DFT results

- Al2AsGaP2 [P3m1]: HSE06+D3(BJ) computed VBM–CBM gap 1.87 eV